orthorhombic Ba2Zn5Ge3 (No. 72) / r2SCAN meta-GGA / atomic volume 21.5 Å3/atom